According to DFT-PBEsol, cubic Cs2KCoC6N6 (space group Fm-3m, no. 225) (remark: without LO-TO splitting) has a highest zone-center phonon of 2202 cm⁻¹. At the DFT-PBEsol level, cubic MnRhCoSi (manganese rhodium cobalt silicide) (space group F-43m, no. 216) (remark: without LO-TO splitting) shows a highest zone-center phonon of 289 cm⁻¹. At the MACE-MPA-0 (machine-learned potential) level, trigonal BaBi2Se6 (barium bismuth selenide) (space group P-31m, no. 162) (remark: without LO-TO splitting) shows a highest zone-center phonon of 170 cm⁻¹. According to DFT-HSE06, hexagonal Hf2CSb (space group P6_3/mmc, no. 194) (remark: without LO-TO splitting) has a highest zone-center phonon of 579 cm⁻¹. At the r2SCAN+D3(BJ) level, C8H6N2S6 (space group P21/c) (at 1 GPa) (remark: without LO-TO splitting) shows a highest zone-center phonon of 3174 cm⁻¹. According to DFT-HSE06, trigonal Y-Pd-In compound Y2Pd6In (space group P-3m1, no. 164) (remark: without LO-TO splitting) has a highest zone-center phonon of 260 cm⁻¹. According to MACE-MPA-0 (machine-learned potential), tetragonal Hf-W-In compound Hf4WIn3 (space group P4/mmm, no. 123) (remark: without LO-TO splitting) has a highest zone-center phonon of 158 cm⁻¹. According to vdW-DF, monoclinic TeAsI (space group C2/m, no. 12) (remark: without LO-TO splitting) has a highest zone-center phonon of 199 cm⁻¹. At the BLYP level, rhombohedral LaKSeTe (space group R3m, no. 160) (remark: without LO-TO splitting) shows a highest zone-center phonon of 147 cm⁻¹. According to DFT-r2SCAN, tetragonal LaVMnP2 (lanthanum vanadium manganese phosphide) (space group I-4m2, no. 119) (remark: doubtful; without LO-TO splitting) has a highest zone-center phonon of 348 cm⁻¹. At the MACE-MPA-0 (machine-learned potential) level, orthorhombic Pt-Al compound Pt5Al7 (space group Amm2, no. 38) (remark: without LO-TO splitting) shows a highest zone-center phonon of 323 cm⁻¹. At the DFT-PBEsol level, orthorhombic GaBPAs (space group Pmm2, no. 25) (remark: without LO-TO splitting) shows a highest zone-center phonon of 641 cm⁻¹. At the GFN1-xTB (tight binding) level, trigonal Sn3Ge12C (space group P3m1, no. 156) (remark: without LO-TO splitting) shows a highest zone-center phonon of 577 cm⁻¹. At the PET-OMat-S (machine-learned potential) level, anti-CdCl2-type Cs2O (space group R-3m) (+1.5% biaxial strain in the (0001) plane) (remark: without LO-TO splitting) shows a highest zone-center phonon of 252 cm⁻¹. At the DFT-HSE06 level, Ni2W2Si3Ge (space group P4mm) (remark: without LO-TO splitting) shows a highest zone-center phonon of 337 cm⁻¹. According to SevenNet-0 (machine-learned potential), Ca2MgNi4In3 (space group P-4m2) (remark: doubtful: it relaxed to a cell whose proportions differ from the given one's by over 8%; without LO-TO splitting) has a highest zone-center phonon of 256 cm⁻¹. At the DFT-PBEsol level, rhombohedral SrTiH4 (strontium titanium hydride) (space group R-3m, no. 166) (P = 8 GPa) (remark: without LO-TO splitting) shows a highest zone-center phonon of 1674 cm⁻¹. According to DFT (LDA), tetragonal PdRuSi2 (palladium ruthenium silicide) (space group P4mm, no. 99) (remark: without LO-TO splitting) has a highest zone-center phonon of 378 cm⁻¹. At the SevenNet-0 (machine-learned potential) level, cubic Cs4Ta3NbO12 (cesium tantalum niobium oxide) (space group Im-3m, no. 229) (remark: without LO-TO splitting) shows a highest zone-center phonon of 754 cm⁻¹. According to DFT-PBEsol, monoclinic SnSi3O8 (space group C2, no. 5) ((001) in-plane biaxial strain of +4.5%) (remark: without LO-TO splitting) has a highest zone-center phonon of 1167 cm⁻¹. At the PET-MAD-S 1.6 (machine-learned potential) level, rhombohedral Cd4Mg3S6Se (space group R3m, no. 160) (remark: without LO-TO splitting) shows a highest zone-center phonon of 390 cm⁻¹. At the MACE-MPA-0 (machine-learned potential) level, γ-TiAl (space group P4/mmm) (+2.25% uniaxial strain along [110], other dimensions held) (remark: without LO-TO splitting) shows a highest zone-center phonon of 263 cm⁻¹. According to PET-MAD-S 1.6 (machine-learned potential), hexagonal AlNbCN (space group P-6m2, no. 187) (remark: without LO-TO splitting) has a highest zone-center phonon of 795 cm⁻¹. At the DFT-PBEsol level, IrAg6 (space group I4/mmm) (remark: without LO-TO splitting) shows a highest zone-center phonon of 183 cm⁻¹. According to PET-OMAD-S (machine-learned potential), tetragonal CaGeTe2 (space group P4/mmm, no. 123) (remark: without LO-TO splitting) has a highest zone-center phonon of 204 cm⁻¹. At the DFT-PBEsol level, tetragonal Pb-Cd-Bi compound Pb2CdBi2 (space group I4/mmm, no. 139) (remark: without LO-TO splitting) shows a highest zone-center phonon of 98 cm⁻¹. At the PET-MAD-S 1.6 (machine-learned potential) level, rhombohedral Ge6Si3C (space group R3m, no. 160) (remark: without LO-TO splitting) shows a highest zone-center phonon of 639 cm⁻¹. According to PET-OMAD-S+D3(BJ) (machine-learned potential), TiSnPtS6 (space group R3) (remark: doubtful: it relaxed to a cell whose proportions differ from the given one's by over 8%; without LO-TO splitting) has a highest zone-center phonon of 332 cm⁻¹. At the SevenNet-l3i5 (machine-learned potential) level, Cd3Hg3TeS3Se2 (space group Cm) (remark: without LO-TO splitting) shows a highest zone-center phonon of 251 cm⁻¹. According to PET-OMat-S (machine-learned potential), hexagonal Mn3S2Se (space group P6_3mc, no. 186) (remark: without LO-TO splitting) has a highest zone-center phonon of 295 cm⁻¹. At the PET-MAD-S 1.6 (machine-learned potential) level, rhombohedral Hg2Zn3SSe4 (space group R3m, no. 160) (remark: without LO-TO splitting) shows a highest zone-center phonon of 306 cm⁻¹. According to DFT-HSE06, cubic Y-Pt-Au compound YPtAu4 (space group F-43m, no. 216) (remark: without LO-TO splitting) has a highest zone-center phonon of 239 cm⁻¹.